Q: What does r2SCAN, for the best-conducting or the mean polarisation give for hexagonal ordered CaMg1.5Zn0.5 (No. 194)?
A: The energy of the lowest plasmon for the best-conducting or the mean polarisation is 10.58 eV.